{"formula": "Be2BO3F", "sg": "R-3c", "case": "Se substituting for O, 1 in 18", "xc": "LDA", "computed largest energy gap near the Fermi level [eV]": 4.921, "computed E_gap (HOMO-LUMO) [eV]": 4.921}
{"formula": "MnFe₂F₈(101) slab", "sg": "I4̄2m, tetragonal", "case": "13.0 Å thick film", "xc": "HISS", "remark": "not the ground state", "computed bandgap [eV]": 3.5}
{"formula": "Ba₃As₂P", "sg": "P6̄2m, hexagonal", "case": "Hᵢ⁰ defect, 36-atom cell, chemical potentials of the pure elements", "xc": "HSE06", "remark": "doubtful: it includes the strain energy of another functional's geometry", "defect formation energy [eV]": 0.8}
{"formula": "InAlP2", "sg": "Cm", "case": "neutral P-on-In antisite (site 1 of 3), 36-atom cell", "measured": "Al0.5In0.5P (alloy, F-43m): smallest direct gap = 2.61 eV (film, 6e+17 carriers per cm³, p-type cladding layer in laser structure, photoreflectance)", "xc": "r2SCAN", "computed largest energy gap near the Fermi level [eV]": 0.805, "computed E_gap (HOMO-LUMO) [eV]": 0.667}
{"formula": "HfZr₃Bi₄", "sg": "Pmmn, orthorhombic", "case": "As_{Bi} defect (site 1 of 3), substituted fraction x = 1/16", "xc": "PBEsol", "ΔE_sub [eV]": -1.2}
{"formula": "La3Ga3Ge", "sg": "Imm2", "xc": "PBEsol", "Debye temperature from elastic constants [K]": 255.2}
{"formula": "Cu₆InGa", "sg": "P6̄m2, hexagonal", "case": "In_{Cu}⁰ defect (site 2 of 2), periodic cell with 24 atoms", "xc": "LDA", "mean density of states in a window of roughly ±0.4 eV centred on E_F [states/eV per atom]": 0.295}
{"formula": "Sc₄Ir₃Ag", "sg": "R3̄m, rhombohedral", "xc": "r2SCAN+SOC", "mean density of states in a window of roughly ±0.4 eV centred on E_F [states/eV per atom]": 0.445}